Simulation summary

formula & space group & system & theory & result \\
\hline
Al2Ga2GeAs2Se & C2 & - & RS-DDH & calculated band gap 1.7 eV \\
Cs$_{3}$S$_{2}$Se$_{2}$Ta & Fmm2, no. 42 & - & DFT-PBEsol & calculated minimum direct band gap 2.507 eV \\
Ga2AlBAs4 & P-42m & - & SCAN+rVV10 & direction-averaged hole mass m$_{h}$ (harmonic mean) 0.181 mₑ \\
YNiGe & P63/mmc & - & DFT-HSE06 & electronic density of states near the Fermi level (within about 0.2 eV) 0.624 states/eV per atom \\
Cd4ZnSTe4 & Cm & - & DFT-r2SCAN & electron effective mass m* 0.10 mₑ \\
Fr2NaAlF6 & Fm-3m & - & LDA+SOC & atomic volume 16 A^3/atom \\
AsAu$_{2}$CuS$_{4}$ & I$\bar{4}$2m, no. 121 & fixed CuAu$_{2}$AsSe$_{4}$ cell & optB88-vdW & electronic density of states near the Fermi level (within about 0.2 eV) 0.445 states/eV per atom \\
AgRhSnS4 & Imma & - & DFT-PBEsol & atomic volume 20 A^3/atom \\
CGaHf$_{2}$ & R$\bar{3}$m, no. 166 & - & DFT-r2SCAN & electronic density of states near the Fermi level (within about 0.2 eV) 0.251 states/eV per atom; mean Fermi velocity ⟨v$_{F}$⟩ 6.736 10⁵ m/s; Drude ħω_p (rms average over x, y and z) 4.595 eV; ω$_{p}$ (basal plane) 5.251 eV; Drude plasma energy ħω_p along the c axis 2.860 eV; direction-averaged ρλ 16.87 10⁻¹⁶ Ω m² \\
Al$_{3}$Rh$_{2}$ & I4/mmm, no. 139 & - & r2SCAN+SOC & atomic volume 14 A^3/atom \\
AuCuLa$_{2}$Sn$_{2}$Zn$_{4}$ & Amm2, no. 38 & - & PET-OMAD-S (machine-learned potential) & atomic volume 21 A^3/atom \\
Ga5P4As & I-4m2 & - & DFT-r2SCAN & elastic stiffness coefficient c$_{13}$ 58.34 GPa; elastic stiffness coefficient c$_{33}$ 137.7 GPa; elastic stiffness coefficient c$_{44}$ 71.57 GPa; Poisson's ratio from the Hill-averaged bulk and shear moduli 0.228; empirical Vickers hardness estimate 8.556 GPa; longitudinal acoustic velocity (polycrystalline average) 6.052 km/s \\
tetradymite-type Sb$_{2}$SeTe$_{2}$ & R$\bar{3}$m, no. 166 & shear strain of +6.75% between the [1$\bar{1}$00] and [0001] directions & optB88-vdW & ΔE vs. the undeformed cell 6.438 meV/atom; shearing stress 0.725 GPa \\
AgCd$_{2}$CuGa$_{2}$Se$_{6}$ & P1, no. 1 & - & DFT-r2SCAN & mass density 5.561 g/cc; ⟨d$_{NN}$⟩ 2.457 angstrom; lattice parameter along the a axis 7.153 angstrom; cell length b 7.162 angstrom; lattice parameter c 7.215 angstrom; average distance between Ag and its 4 nearest neighbours 2.617 angstrom \\
CGe$_{3}$Si$_{6}$ & Imm2, no. 44 & - & GFN1-xTB (tight binding) & atomic volume 21 A^3/atom \\
ZrVB4 & Immm & - & r2SCAN+SOC & ΔE$_{f}$ -0.8 eV/atom \\